Simulation summary

Within r2SCAN, MnAu2 [I4/mmm] is found to have an electronic density of states N(EF) with SO coupling of 0.32 per eV per atom.
HfMoMn₄ [#216] was studied in r2SCAN, where its electronic density of states N(EF) with SO coupling equals 0.66 per eV per atom.
Within r2SCAN, LaHfAs2 [R-3m] is found to have an electronic density of states N(EF) with SO coupling of 0.40 per eV per atom.
Within r2SCAN, VWCr₂ [#216] is found to have an electronic density of states N(EF) with SO coupling of 0.77 per eV per atom and a spin-orbit-corrected cohesive energy E_coh of 4.70 eV/atom.
Within r²SCAN+rVV10, Ba₆IrSb₂ [#14] is found to have an electronic density of states N(EF) with SO coupling of 0.25 per eV per atom.
Within r2SCAN, Rh₂Zn₃Sn₂ [#194] is found to have an electronic density of states N(EF) with SO coupling of 0.42 per eV per atom.
Ti₂Ni₂IrCuAl₂ [#115] was studied in r2SCAN, where its electronic density of states N(EF) with SO coupling equals 0.60 per eV per atom and its spin-orbit-corrected cohesive energy E_coh equals 5.14 eV/atom.
Ca₃Mn₂CmO₈ [#99] was studied in r²SCAN+U, where its electronic density of states N(EF) with SO coupling equals 0.06 per eV per atom.
Within r2SCAN, LaRuIr₂Ga₄ [#166] is found to have an electronic density of states N(EF) with SO coupling of 0.38 per eV per atom.
Within r2SCAN, CaCe₂PdPt₂Pb₃ [#38] is found to have an electronic density of states N(EF) with SO coupling of 0.56 per eV per atom.
Ti₄WMn₅ [#123] was studied in r2SCAN, where its electronic density of states N(EF) with SO coupling equals 0.60 per eV per atom and its spin-orbit-corrected cohesive energy E_coh equals 4.32 eV/atom.
Tl3UPu3Te8 [R-3m] was studied in r²SCAN+rVV10, where its electronic density of states N(EF) with SO coupling equals 0.23 per eV per atom.
La₂MgAu₄Sn [#164] was studied in r2SCAN, where its electronic density of states N(EF) with SO coupling equals 0.77 per eV per atom.
Zr₃Co₈Au [#156] was studied in r2SCAN, where its electronic density of states N(EF) with SO coupling equals 1.01 per eV per atom.
Within r2SCAN, LaRh₂SnP [#129] is found to have an electronic density of states N(EF) with SO coupling of 0.38 per eV per atom.
Within r2SCAN, Hf₂RhZn [#123] is found to have an electronic density of states N(EF) with SO coupling of 0.59 per eV per atom and a spin-orbit-corrected cohesive energy E_coh of 5.23 eV/atom.
Within r2SCAN, BiNb2O6 [C2/m] is found to have an electronic density of states N(EF) with SO coupling of 0.23 per eV per atom.
Th₃GeSe₂ [#71] was studied in r²SCAN+rVV10, where its electronic density of states N(EF) with SO coupling equals 0.64 per eV per atom.
Within r2SCAN, VCrPt₁₄ [#123] is found to have an electronic density of states N(EF) with SO coupling of 1.15 per eV per atom and a spin-orbit-corrected cohesive energy E_coh of 5.24 eV/atom.
Within r2SCAN, Li3PaZr2Se6 [C2/m] is found to have an electronic density of states N(EF) with SO coupling of 0.26 per eV per atom.
Within r2SCAN, MgZrCuAu [#216] is found to have an electronic density of states N(EF) with SO coupling of 0.43 per eV per atom.
Sb2Te [Cmcm] was studied in r²SCAN+rVV10, where its electronic density of states N(EF) with SO coupling equals 0.48 per eV per atom.
BiThNSe₂ [#129] was studied in r²SCAN+rVV10, where its electronic density of states N(EF) with SO coupling equals 0.03 per eV per atom.
ScPtSi₂ [#63] was studied in r2SCAN, where its electronic density of states N(EF) with SO coupling equals 0.34 per eV per atom and its spin-orbit-corrected cohesive energy E_coh equals 5.51 eV/atom.